Calculated properties

Compound & Symmetry & Case & Functional & Remark & Result \\
\hline
BaRh2Zn2 & I4/mmm & (100) surface, 6.7 Å film & GGA-PBEsol & - & γ$_{surf}$ 1.15 J/m2 \\
GaAl$_{5}$In$_{2}$Se$_{4}$S$_{4}$ & #8 & - & HSE06+D3 & - & average distance between Se and its 3 nearest neighbours 2.503 Å \\
AlIn$_{2}$ScO$_{6}$ & #12 & As-on-O substitution (As$_\text{O}$) (3-fold site), sublattice concentration 1/24 & HSE & - & length of lattice vector a 9.515 Å; b 5.449 Å; c-axis length 5.218 Å; average distance from the impurity site to the 3 nearest atoms 2.477 Å; relative change in volume per atom 5.426 % \\
SiTe & #36 & two-dimensional crystal, 1 layer thick & DFT-LDA & - & formation energy from the elements 0.09 eV per atom \\
CuFeBa$_{4}$O$_{4}$F$_{4}$ & #65 & - & N12 & doubtful & spin polarization P close to the Fermi level -29.78 % \\
Nb$_{2}$Ti$_{5}$ & #15 & (001) surface plane, 8.0 Å thin film & HSE & - & electronic DOS in a window of about ±0.2 eV centered on the Fermi energy 0.848 states/eV per atom \\
FeAl & Imma & (110) surface, 9.6 Å film & rMS-RPBEl & - & vacuum work function 4.18 eV \\
SnCd$_{3}$Te$_{4}$ & #221 & - & MACE-MPA-0 (machine-learned potential) & - & transverse wave speed c$_{T}$ in a polycrystalline solid 1.727 km/s; elastic Debye temperature θ$_{D}$ 185.3 K \\
TaCaBa$_{2}$O$_{6}$ & #12 & neutral Ba vacancy defect (Vac$_\text{Ba}$), 30-atom supercell, referenced to the pure elements & TM & doubtful: it includes the strain energy of another functional's geometry & formation enthalpy 9.25 eV \\
zircon-type DyAsO$_{4}$ & - & (110) surface plane, 5.0 Å thin film & SOGGA & - & largest on-site spin moment 4.815 μ_B \\
LiBaGaP2 & C2/m & (100) surface, 10.8 Å film & HSE & - & electron affinity (EA) 2.47 eV \\
Al$_{4}$Fe$_{3}$Mn & #123 & - & r²SCAN & - & length of lattice vector a 2.862 Å; c-axis length 11.99 Å \\
CuLaCaTe$_{3}$ & #11 & - & DFT-LDA & doubtful & hole eff. mass (directional harmonic avg.) 0.551 m_0 \\
PdFe$_{2}$Ti$_{3}$ & #123 & - & MACE-MPA-0 (machine-learned potential) & - & G$_{VRH}$ 48.14 GPa; polycrystalline Young's modulus (Hill) 130.2 GPa; stiffness matrix element C11 225.0 GPa; stiffness matrix element C12 101.5 GPa; stiffness matrix element C13 129.9 GPa; stiffness matrix element C33 157.8 GPa \\
LaRhGa & P4/nmm & (100) surface, 6.4 Å film & mBEEF & doubtful: it includes the strain energy of another functional's geometry & γ$_{surf}$ 0.96 J/m2 \\
Al$_{4}$ZnAg$_{3}$Sr$_{2}$ & #115 & - & DFT-LDA & - & formation energy from the elements -0.30 eV per atom \\
Ir$_{2}$MnHf$_{3}$ & #123 & (110) surface plane, 9.2 Å thin film & r²SCAN & - & γ$_{surf}$ 1.74 J/m2 \\
Cu$_{2}$Pt$_{3}$Mo & #123 & (101) surface plane, 10.7 Å thin film & GGA-PBEsol & - & electronic DOS in a window of about ±0.2 eV centered on the Fermi energy 0.727 states/eV per atom \\
Hf2B3 & Cmcm & Al substituting for B (site 3 of 3), 1 in 30 & r²SCAN & - & substitutional energy 2.44 eV \\
Au$_{2}$Y$_{5}$Sb & #140 & Li-on-Au substitution (Li$_\text{Au}$), sublattice concentration 1/8 & HSE & - & electronic DOS in a window of about ±0.4 eV centered on the Fermi energy 0.626 states/eV per atom \\
BiSrCs & #129 & (101) surface plane, 9.6 Å thin film & r²SCAN & - & ionization potential 2.70 eV \\
Cu3AsS4 & Pmn21 & Pt substituting for As, 1 in 4 & SevenNet-l3i5 (machine-learned potential) & - & substitutional energy 0.27 eV \\
RuKTeO$_{6}$ & #149 & - & SevenNet-0 (machine-learned potential) & not the ground state; without LO-TO splitting & highest phonon wavenumber at q = 0 (without LO–TO splitting) 571 cm⁻¹ \\
CoLa$_{2}$Ba & #166 & (11$\bar{2}$0) surface plane, 8.1 Å thin film & r²SCAN & - & vacuum work function 2.53 eV \\